Computed values

formula & symmetry & case & theory & remark & result \\
\hline
GeSi2O6 & C2 & neutral vacant oxygen site (Va_O) (site 3 of 3), 36-atom host supercell & GGA-PBE & - & calculated widest band gap in the vicinity of the Fermi level 4.364 eV; calculated HOMO-LUMO energy gap ΔEHL 4.364 eV \\
Si4GeC3 & P-43m & - & PW91 & doubtful & D(E) averaged from about 0.4 eV below to about 0.4 eV above EF 0.107 states/eV per atom \\